Calculated properties

Compound & Case & Method & Remark & D_0 [eV] \\
\hline
gas-phase dissociation Ru(C6H6)(chd) → Ru(C6H6) + chd & chd: 1,3-cyclohexadiene & B2GP-PLYP-D3(BJ)//ωB97X-D3(BJ) & not checked against measurements & 4.02 \\
dissociation of gaseous FeH$_{2}$(CO)$_{2}$ into FeH$_{2}$(CO) and CO & - & PBE0-D3(BJ)//ωB97X-D3(BJ) & not checked against measurements; a ground state's spin is unsure & 1.55 \\
gas-phase dissociation HtBu-amd → (CH3)3CNHC(CH2)NC(CH3)3 + H & parent molecule: N,N'-di-tert-butylacetamidine & B2GP-PLYP-D3(BJ)//ωB97X-D3(BJ) & not checked against measurements & 4.05 \\
reaction NBr(g) → N(g) + Br(g) & - & B2GP-PLYP-D3(BJ)//ωB97X-D3(BJ) & not checked against measurements & 2.04 \\